Simulation summary

compound  space group  theory  magnetization M [μ_B/atom]
CoAu₆Zn₁₂  R3̄m, no. 166  DFT (r2SCAN)  0.00
Rb₃Bi₃US₈  R3̄m, no. 166  r²SCAN+rVV10  0.00
HfZrNi₁₀  Pmmm, no. 47  DFT (r2SCAN)  0.26
Fe₂Pd₈Au  C2/m, no. 12  DFT (r2SCAN)  0.83
La₃B₄  Immm, no. 71  DFT (r2SCAN)  0.00
Ti6CoPd5  C2/m  DFT (r2SCAN)  0.00
Fe₆GaSi  P4/mmm, no. 123  DFT (r2SCAN)  1.82
Sr₄MnRuO₈  Cmmm, no. 65  r²SCAN+U  0.00